At the DFT (r2SCAN) level, wurtzite Ga0.75Sc0.25N doped with 2.08% Lu on the cation sites (relaxed lattice parameters and positions (zero stress), one Ga35Sc12LuN48 SQS, no configurational averaging) (remark: the same calculation in HSE06 missed its lab check) shows a computed VBM–CBM gap (counting any defect levels) of 2.82 eV.
At the CCSD(T)//ωB97X-D3(BJ) level, the polar dissociation of an isolated Te(OH)2 molecule to Te(OH)⁺ and OH⁻ by electron impact (remark: not checked against measurements) shows a reaction threshold energy from thermochemistry at 0 K of 9.70 eV.
At the RPBE//rev-vdW-DF2 level, *CH2CCHCH + *O → *CH2CCHC + *OH on Ir(111) (remark: not checked against measurements) shows a reaction energy with each species adsorbed separately of 0.24 eV.
According to r2SCAN with a full core hole, an O atom (of a hydroxyl; neighbours In at 2.12 Å (which has 5 O), In at 2.28 Å (6 O), In at 2.30 Å (6 O); H at 0.987 Å; 0.99 Å from the defect) at interstitial H (charge +1; as a hydroxyl; nearest metals In at 2.4 Å, Ga at 2.7 Å, In at 2.7 Å, In at 2.8 Å and In at 2.9 Å) in amorphous InGaO_x (In/Ga = 3/1) (remark: such values missed their lab check; a learned potential made the glass) has a ΔE_onset (O K-edge XAS, relative to the same atom without the defect) of 2.36 eV and an O K-edge NEXAFS centroid shift referenced to the same atom without the defect of 0.88 eV.
At the r2SCAN+rVV10//rev-vdW-DF2 level, transfer of the cyclo-C(CH2)CHCHCHCH ligand from the Ru adatom of Ru(cyclo-C(CH2)CHCHCHCH)* to the Ru(0001) surface (remark: the same calculation in rev-vdW-DF2 missed its lab check; DFT didn't follow the whole path) shows an activation energy from the adsorbed reactant of 0.58 eV.
At the HSE06-D3(BJ)//r2SCAN+rVV10 level, the reaction HfCl4 → HfCl3* + Cl* (dissociative adsorption) on uncovered Ge(100)-p(2×2) with buckled surface dimers (periodic surface cell, 1.28 nm²) (remark: r2SCAN+rVV10 missed its lab check on barriers) shows an activation barrier from the adsorbed state of 0.15 eV, an apparent barrier referenced to separated reactants of -1.20 eV and a reverse barrier height Eb,rev of 0.02 eV.
According to a collision-limit estimate on PBE0-D3(BJ), the gas-phase reaction Mg(dmap)2 → Mg(dmap) + dmap (dmap: 1-dimethylamino-2-propoxo) (remark: not checked against measurements) has an upper bound on log10(k∞/s⁻¹) at 200 °C of -29.2, an upper bound on log10(k∞/s⁻¹) at 300 °C of -20.3 and an upper bound on log10(k∞/s⁻¹) at 400 °C of -14.1.
According to scalar-relativistic r2SCAN, an isolated pair of neutral P and Au atoms (lowest electronic state found, positive if the Au end is positive) has a dipole moment with the atoms 0.25 Å apart of -4.02 D, a dipole moment with the atoms 0.3 Å apart of -5.48 D, a dipole moment with the atoms 0.35 Å apart of -3.27 D, a dipole moment with the atoms 0.4 Å apart of -2.29 D, a dipole moment with the atoms 0.45 Å apart of -1.58 D and a dipole moment with the atoms 0.5 Å apart of -0.78 D.